r²SCAN+rVV10 gives the reaction Cl* + H* → HCl(g) (recombinative desorption) at the two atoms of one dimer (Si-Cl and Si-H) on otherwise clean Si(001) surface in its 2×1 reconstruction under −1.5% in-plane strain (periodic surface cell, 2.29 nm²) (remark: this method missed its lab check on barriers; no saddle was found) an E_a of 2.89 eV.

rev-vdW-DF2//r²SCAN+rVV10 predicts that the reaction MoCl5 → MoCl4* + Cl* at a full inhibitor layer of butylphosphonic acid (bound by BuPO3H2 → PC4H10O3* + ½ H2; 5.7 per nm²) on clean Ru(0001) surface (simulation cell cross-section 1.57 nm²) (remark: not checked against measurements; from a constrained structure, not a true saddle; the adsorbed precursor is ionized, so this holds only at about one per cell; the inhibitors move aside, over an unknown barrier; the reference layer relaxed to a lower form) has an energy barrier with respect to the adsorbed state of 5.88 eV.

a collision-limit estimate on ωB97M(2)//PBE0-D3(BJ) predicts that the gas-phase reaction HfCl4(NH2Me) → HfCl4 + MeNH2 (remark: not checked against measurements) has a maximum possible log10 k∞ at 200 °C, k∞ in s⁻¹ of 5.5, a maximum possible log10 k∞ at 300 °C, k∞ in s⁻¹ of 7.6 and a maximum possible log10 k∞ at 400 °C, k∞ in s⁻¹ of 9.1.

r²SCAN+rVV10 gives the reaction [C2H5O]* + Mo(CO)6 → [C2H5O]Mo(CO)5* + CO at a full inhibitor layer of ethanol (bound by EtOH + OH* → C2H5O* + H2O; 5.4 per nm²), less one molecule per cell, on a-Al2O3 with an OH site density of 7.2 sites/nm² (simulation cell cross-section 1.11 nm²) (remark: not checked against measurements; one patch of a glass that a learned potential made; the slab has a lower form) a saddle-point energy relative to the isolated reactants of 1.03 eV, an energy barrier with respect to the adsorbed state of 1.78 eV, a ΔE, separated reactants → adsorbed products of 0.48 eV and an overall energy change of reaction from isolated reactants to isolated products of 0.49 eV.

B2GP-PLYP-D3(BJ)//ωB97X-D3(BJ) gives the fragmentation of an isolated TaF2(NH2) molecule into TaF2⁻ and NH2 upon electron attachment (remark: not checked against measurements; a ground state's spin is unsure) a thermodynamic threshold energy at 0 K of 3.18 eV.

HSE06 (relaxed in HSE06) + transition-state theory with r²SCAN prefactors gives interstitial H in amorphous In-Zn oxide (In:Zn = 1:1) (162-atom sample no. 7) (remark: a learned potential made the glass; the activation energy is too high, to judge by measurements) a log10 of the defect diffusion coefficient in cm²/s for charge state +1 at 100 °C of -17.0, a log10 of the defect diffusion coefficient in cm²/s for charge state +1 at 200 °C of -13.8, a log10 of the defect diffusion coefficient in cm²/s for charge state +1 at 300 °C of -11.6 and a log10 of the defect diffusion coefficient in cm²/s for charge state +1 at 400 °C of -10.1.

rev-vdW-DF2//r²SCAN+rVV10 gives the reaction O(surface) + 2 HCl(g) → 2 Cl(surface) + H2O(g) on siloxane-bridged (0001) surface of α-quartz SiO2, initially bare, after substitution of 2 Cl for each of 1.4 O atoms per nm² (1.44 nm^2 surface supercell) (remark: not checked against measurements; a rebuilt layer, which a real surface needn't reach) an average reaction energy from zero to this coverage of 0.13 eV and an average reaction energy from 0.7 per nm² to this coverage of 0.01 eV.

r²SCAN+rVV10 predicts that (cyclopentadienyl)tris(dimethylamido)hafnium adsorbed on a full inhibitor layer of methanesulfonic acid (bound by MeSO3H → CH3SO3* + ½ H2; 6.1 per nm²) on clean W(110) surface (simulation cell cross-section 1.48 nm²) has a shortest distance from the molecule's H to an inhibitor's O of 2.24 Å, a Δz of the precursor's Hf from the undisturbed layer's top heavy atom, positive above it of 3.9 Å and a net Bader charge on the adsorbed molecule of 0.01 e.

HSE06 on r²SCAN+rVV10 geometries predicts that polar o-ZrO2 with 6.25% of the cations replaced by Si (epitaxially strained to the (111) plane of the polar phase at -2% biaxial strain, in its own lowest-energy orientation, single Zr30Si2O64 SQS) (remark: not checked against measurements; the polar phase is strongly distorted; the best-oriented polar phase is strongly distorted) has a ΔE relative to the polar Pca2_1 film of 0.0 meV per formula unit.

RPBE on rescaled r²SCAN geometries predicts that an isolated 0.8 nm thick (0001) slab of MoP in P-6m2, #187 (5-atomic-layer slab, P termination on both surfaces, 300 K, current ∥ [1-100]) (remark: not checked against measurements) has a ballistic conductance per width G/W at -0.2 eV relative to the Fermi level of 10.9 G₀/nm, a ballistic conductance per width G/W at -0.1 eV relative to the Fermi level of 10.8 G₀/nm, a ballistic conductance per width G/W at +0.1 eV relative to the Fermi level of 5.44 G₀/nm and a ballistic conductance per width G/W at +0.2 eV relative to the Fermi level of 3.71 G₀/nm.

r²SCAN+rVV10 predicts that bis(acetylacetonato)dioxomolybdenum adsorbed on amorphous WO3 with 4.1 OH per nm² (a model of tungsten's native oxide) (1.46 nm² cell) (remark: one patch of a glass that a learned potential made) has a shortest distance from the molecule's O to the surface's H of 1.59 Å, a Δd_max(Mo–O)/d_0 upon adsorption of 4 % and a net Bader charge on the adsorbed molecule of 0.10 e.

r2SCAN predicts that an O atom (bonded to 4 Ga; 2.69 Å from the defect) at interstitial H (charge +1; as a hydroxyl; nearest metals In at 2.4 Å, Ga at 2.5 Å, In at 2.6 Å, Ga at 3.0 Å and Ga at 3.4 Å) in amorphous In-Ga mixed oxide with a molar In-to-Ga ratio of 1:5 (remark: such values missed their lab check; a learned potential made the glass) has a C_Q (e²qQ/h) of ¹⁷O of -3.30 MHz and an EFG asymmetry parameter η of 0.43.

LDA predicts that the perovskite polymorph of BaZrO3 ((111)-oriented film under -2% biaxial strain, space group P-1, pseudocubic axes with a ≤ b ≤ c, single domain, 0 K, constant strain) (remark: not checked against measurements) has a directionally averaged static relative permittivity ε_r of 40.6, a through-thickness static relative permittivity of 42.0, a static ε_r (E ∥ a) of 40.9, a b-axis static k value of 41.2 and an ε_c(0) of 39.8.

ωB97M-V/C-PCM//B3LYP-D4 gives the reaction in water from reactants Si(OH)3(CH3) and H3PO4 to products CH4 and Si(OH)3(OP(O)(OH)2) (undissociated solutes at 1 mol L⁻¹ in pure water, no explicit solvent molecules) (remark: checked against only a few measurements) a ΔG_rxn at 25 °C of -102.0 kJ mol⁻¹.

LAK on r²SCAN geometries gives SiGe (F-43m) with Tl on 1.56% of the Ge sites (3.7×10²⁰ cm⁻³) (ordered alloy, periodic array of neutral dopants, at the undoped r2SCAN lattice, no spin-orbit coupling) (remark: the same calculation in HSE06 missed its lab check) a hole conductivity effective mass of 0.346 m_e and a bare plasma energy of 1.21 eV.

PBEsol predicts that (Al, F) co-substituted perovskite SrTiO3 (1 Al on Ti sites and 1 F on O sites per 4 formula units) (lowest-energy configuration found, zero stress, space group P4, pseudocubic axes with a ≤ b ≤ c) (remark: not checked against measurements; the cell is polar, so this may be a frozen ferroelectric's response; omits the quantum motion that keeps real SrTiO3 non-polar; includes local shifts around the defects) has an ionic polarisation (point-charge model, formal valences) of 10.7 μC/cm2.

r²SCAN-D4//ωB97X-D3(BJ) gives the gas-phase ion-pair formation e⁻ + OH → O⁻ + H⁺ + e⁻ (remark: not checked against measurements) a thermodynamic threshold energy at 0 K of 16.55 eV.

r²SCAN ΔSCF on r²SCAN+rVV10 geometries predicts that a C atom (bonded to 3 H and C) of intact adsorbed BuSH on Mo(110), with half a layer of O in threefold hollows (2×1) (coverage 0.89 per nm²) (remark: not checked against measurements; at best metastable, as a reacted form is lower; the hole is probably overscreened in this small cell) has a core-level C 1s binding-energy shift (relative to C bonded to 3 H and C in gaseous BuSH, after adding the adsorbate-free surface's work function) of -0.93 eV and a final-state (screening) part of the C 1s shift (relative to C bonded to 3 H and C in gaseous BuSH, after adding the adsorbate-free surface's work function) of -1.79 eV.

RPBE gives the O interstitial in the (011) twin boundary of TiSi2 with the C54 structure (A = 1.13 nm² per solute, unit cell set with c > b > a) (remark: not checked against measurements) a change in ideal work of separation per segregant atom, Rice-Wang thermodynamic model, segregant remaining at its as-fractured site (negative if embrittling) of -2.81 eV.

r2SCAN gives a Zn atom (bonded to 4 O; 2.42 Å from the defect) at interstitial H (charge +1; as a hydroxyl; nearest metals Zn at 2.4 Å, Zn at 2.5 Å, In at 2.6 Å, In at 2.8 Å and Ga at 3.3 Å) in amorphous InGaZnO4 (cooled at 3 K/ps) (remark: not checked against measurements; a learned potential made the glass; without the cell's charged background, about 0.2 eV higher per unit of positive charge; with the core hole its sign may differ) a ΔE_B(Zn 1s, initial state) with respect to the pristine-film Zn average of 0.49 eV and an initial-state ΔBE(Zn 1s) vs. the same atom without the defect of 0.15 eV.

PBEsol predicts that rutile-phase TiO2 with 7 substitutional Ge on the Ti sublattice per 8-formula-unit supercell (one quasi-random cell, stress-free, space group Immm, the ideal rutile cell's axes a ≤ b) (remark: the same calculation in PBEsol on the r2SCAN+rVV10 structure missed its lab check) has an ε_∞,aa of 4.64, an ε^∞_bb of 4.64 and an electronic (ion-clamped) permittivity along c of 5.11.

DD-r²SCAN gives the In-vacancy pair (In_Hf–V_O) in monoclinic HfO2 (O site with 3 Hf ligands, mean bond length 2.08 Å, net spin moment 0 μB when the charge is +1 and 1 μB when it is 0) (remark: one charge is never the lowest (negative U); such values missed their lab check) a vertical luminescence energy for conduction-band electron capture, initial defect charge +1 of 0.93 eV and a vertical defect-to-conduction-band transition energy, initial charge 0 of 3.81 eV.

PBEsol ΔSCF on r²SCAN+rVV10 geometries gives an Al atom (in AlClH2N; bonded to N and Cl, and to 2 N of the surface) of the adsorbed product of the step N-AlMeCl* + NH3 → N-AlCl(NH2)* + CH4 (earlier: AlMe2Cl monomer binds at N-H and loses Me as CH4) on AlN(10-10), with one NH2 on each top Al and one H on each top N (coverage 1.08 per nm²) (remark: its lab check passed, but had no case like this; the product may have lower forms) an Al 2p3/2 CLS relative to the substrate component of 0.69 eV.

HSE06 on r²SCAN geometries predicts that B-doped Ge (Fd-3m, 6.8×10²⁰ cm⁻³, 1.56 at.% substitutional B) (regularly spaced neutral dopants, constrained to the pristine r2SCAN cell, no SO coupling, CBM assigned to the L point) (remark: not checked against measurements) has an rms hole–defect scattering matrix element of the dopant multiplied by supercell volume Ω, for q = 0.55 Å⁻¹ at 0.38 eV from the valence band maximum of 42 eV Å³.